With HSE06 ΔSCF on r²SCAN+rVV10 geometries, we obtain for a surface O atom (bonded to Si, and to Sb of the adsorbate; 0.3 Å below the adsorbate-free surface's top heavy atom) beside the adsorbed product of the step O-Sb(OEt)2* + H2O → O-Sb(OH)(OEt)* + EtOH (earlier: Sb(OEt)3 binds at O-H and loses OEt as EtOH) on (101) surface of α-cristobalite SiO2 with a single-silanol density of 4.9 nm⁻² (surface coverage 0.61 nm⁻²) (remark: its lab check passed, but had no case like this; the product may have lower forms; less sure, as electrons probably drifted into a level that the hole pulls down) an O 1s core ionization energy (relative to the vacuum level of the surface with no adsorbate, calibrated using one experimental peak) of 537.25 eV and an oxygen 1s core-electron binding energy shift (ΔCEBE) from the same level in the substrate of -0.70 eV.
With PBEsol ΔSCF on r²SCAN+rVV10 geometries, we obtain for a surface O atom (bonded to H and Zn, and to Sn of the adsorbate; 0.7 Å above the adsorbate-free surface's top heavy atom) beside the adsorbed product of the step O-H* + Sn(OMe)4 → O-Sn(OMe)3* + MeOH on hydroxylated (0001) surface of wurtzite ZnO with 5.6 bridging OH groups per nm² (surface coverage 0.92 nm⁻²) (remark: its lab check passed, but had no case like this; the slab has an unscreened polarization field; the slab's own field lowers the top's lines by roughly 0.2 eV against the substrate's; the product may have lower forms) an O 1s core ionization energy (relative to the vacuum level of the surface with no adsorbate, calibrated using one experimental peak) of 535.20 eV and an oxygen 1s core-electron binding energy shift (ΔCEBE) from the same level in the substrate of 1.68 eV.
With r²SCAN ΔSCF on r²SCAN+rVV10 geometries, we obtain for a surface O atom (bonded to H and Hf, and to Hf of the adsorbate; accepting an H bond from O; 0.3 Å below the adsorbate-free surface's top heavy atom) beside intact adsorbed Hf(NEtMe)4 on hydroxylated m-HfO2(-111) surface with terminal OH, bridging OH and H2O coverages of 2.3, 2.3 and 2.3 nm⁻² (surface coverage 0.76 nm⁻²) (remark: its lab check passed, but had no case like this; at best metastable, as a reacted form is lower; a bond of the surface opens) an O 1s core ionization energy (relative to the vacuum level of the surface with no adsorbate, calibrated using one experimental peak) of 536.00 eV, an oxygen 1s core-electron binding energy shift (ΔCEBE) from the same level in the substrate of 1.26 eV, an O 1s core-level shift excluding final-state screening, relative to the same line of the substrate of 0.55 eV and a final-state (screening) contribution to the O 1s binding energy shift from the substrate line of 0.71 eV.
Calculations on a surface O atom (bonded to 2 Al, and to C of the adsorbate; 1.3 Å below the adsorbate-free surface's top heavy atom) beside intact adsorbed acetic acid on hydroxylated α-Al2O3(1-102) substrate with 4.1 × 10¹⁴ terminal and 4.1 × 10¹⁴ bridging OH groups per cm² (surface coverage 0.82 nm⁻²) with r²SCAN ΔSCF on r²SCAN+rVV10 geometries (remark: a bond of the surface opens) yield an O 1s core ionization energy (relative to the vacuum level of the surface with no adsorbate, calibrated using one experimental peak) of 536.74 eV, an oxygen 1s core-electron binding energy shift (ΔCEBE) from the same level in the substrate of 0.92 eV, an O 1s core-level shift excluding final-state screening, relative to the same line of the substrate of 0.80 eV and a final-state (screening) contribution to the O 1s binding energy shift from the substrate line of 0.12 eV.
Calculations on a surface O atom (bonded to 2 Ti, and to Si of the adsorbate; 0.2 Å above the adsorbate-free surface's top heavy atom) beside reacted SiH2I2 (split into H2ISi (on O and Ti) and I (on Ti)) on pristine anatase TiO2(101) (surface coverage 0.86 nm⁻²) with HSE06 ΔSCF on r²SCAN+rVV10 geometries (remark: its lab check passed, but had no case like this; other products may be lower) yield an O 1s core ionization energy (relative to the vacuum level of the surface with no adsorbate, calibrated using one experimental peak) of 536.68 eV and an oxygen 1s core-electron binding energy shift (ΔCEBE) from the same level in the substrate of 1.04 eV.
With PBEsol ΔSCF on r²SCAN+rVV10 geometries, we obtain for an O atom (in C4H10O3P; bonded to H and P; donating an H bond to O) of reacted BuPO3H2 (split into C4H10O3P (on Mo) and H (on O)) on Mo(110), with half a layer of O in threefold hollows (2×1) (coverage 0.55 per nm²) (remark: its lab check passed, but had no case like this; other products may be lower) an O 1s binding energy (referenced to the Fermi level, calibrated to one measured line) of 533.34 eV.
With PBEsol ΔSCF on r²SCAN+rVV10 geometries, we obtain for a surface O atom (bonded to H and 2 Zr; 0.1 Å above the adsorbate-free surface's top heavy atom) beside reacted EtCOOH (split into C3H5O2 (on Zr) and H (on O)) on clean monoclinic ZrO2(-111) surface (surface coverage 0.75 nm⁻²) (remark: its lab check passed, but had no case like this; other products may be lower) an O 1s core ionization energy (relative to the vacuum level of the surface with no adsorbate, calibrated using one experimental peak) of 536.90 eV and an oxygen 1s core-electron binding energy shift (ΔCEBE) from the same level in the substrate of 1.56 eV.
With HSE06 ΔSCF on r²SCAN+rVV10 geometries, we obtain for an O atom (in HOZn; bonded to H and Zn; accepting an H bond from O) of the adsorbed product of the step O-ZnEt* + H2O → O-Zn(OH)* + C2H6 (earlier: ZnEt2 binds at O-H and loses Et as C2H6) on hydroxylated (111) surface of bixbyite-type In2O3 with a bridging OH coverage of 3.4 nm⁻² (surface coverage 0.56 nm⁻²) (remark: its lab check passed, but had no case like this; the product may have lower forms) an O 1s core ionization energy (relative to the vacuum level of the surface with no adsorbate, calibrated using one experimental peak) of 536.12 eV and an oxygen 1s core-electron binding energy shift (ΔCEBE) from the same level in the substrate of 2.30 eV.
With PBEsol ΔSCF on r²SCAN geometries, we obtain for an O atom (bonded to 1 Hf at 2.06 Å and 3 W at 2.08 to 2.19 Å; 2.9 Å from the defect's centre; 1.3 Å outside the electrode's outer plane) at C on O's site (1.5 Å outside the electrode's outer plane) in a stack of monoclinic HfO2(010) between W(110) electrodes with 5.6 more O per nm² (remark: atoms' shifts narrowly missed their lab check; one small model of the interface; the oxide's binding energies are probably too high) an O 1s BE (vs. EF, calibrated to one measured line) of 531.69 eV.
With PBEsol ΔSCF on r²SCAN+rVV10 geometries, we obtain for an O atom (bonded to C, and to 3 La of the surface) of intact adsorbed Mo(CO)6 on unfunctionalized (0001) face of hexagonal La2O3 (surface coverage 0.83 nm⁻²) (remark: its lab check passed, but had no case like this; a bond of the surface opens; a little less sure, as it converged slowly) an O 1s core ionization energy (relative to the vacuum level of the surface with no adsorbate, calibrated using one experimental peak) of 535.71 eV.
With HSE06 ΔSCF on r²SCAN+rVV10 geometries, we obtain for a surface O atom (bonded to 2 Ga; accepting an H bond from N, accepting an H bond from O; 1.7 Å below the adsorbate-free surface's top heavy atom) beside reacted HfCp(NMe2)3 (turned into C11H25HfN3 (with H2 from the slab, on O)) on hydroxylated β-Ga2O3(010), with 5.8 terminal OH and 5.8 bridging OH per nm² (coverage 0.73 per nm²) (remark: its lab check passed, but had no case like this; other products may be lower) an O 1s core ionization energy (relative to the vacuum level of the surface with no adsorbate, calibrated using one experimental peak) of 534.75 eV and an oxygen 1s core-electron binding energy shift (ΔCEBE) from the same level in the substrate of -1.00 eV.
Calculations on a surface O atom (bonded to H and 3 Cu; 0.1 Å below the adsorbate-free surface's top heavy atom) beside reacted HBr (split into Br (on Cu) and H (on O)) on pristine Cu2O(111) (surface coverage 0.81 nm⁻²) with HSE06 ΔSCF on r²SCAN+rVV10 geometries (remark: its lab check passed, but had no case like this; another termination may be more stable; the surface is metastable, as it has a lower form; includes a rearrangement of the slab; other products may be lower) yield an O 1s core ionization energy (relative to the vacuum level of the surface with no adsorbate, calibrated using one experimental peak) of 537.89 eV and an oxygen 1s core-electron binding energy shift (ΔCEBE) from the same level in the substrate of 2.22 eV.